We ran r2SCAN+rVV10 on the (101) facet of CuPS₃ (space group P4₂/mnm, tetragonal) and found that its ionization energy is 5.52 eV.
We ran r2SCAN meta-GGA on the (01-12) surface of Mn4Fe2Ga3 (space group P-3m1) and found that its surface energy is 1.49 J/m².
We ran r2SCAN meta-GGA on Cd2PtO4 (space group Pbam) and found that its ρ is 9.37 g/cm³, its decomposition energy (negative if stable) is -22 meV atom⁻¹ and its cohesive energy is 3.80 eV/atom.
We ran r2SCAN meta-GGA on Ag₄TeS₅ (space group I4/m, tetragonal) and found that its mean atomic volume is 19.4 Å³ per atom.